Q: What does r2SCAN meta-GGA give for pseudowollastonite-type barium germanate?
A: The average volume per atom is 18 Å^3/atom.

Task: estimate the r2SCAN meta-GGA result for Sr2NiSi in Amm2, No. 38.
Answer: average volume per atom 27 Å^3/atom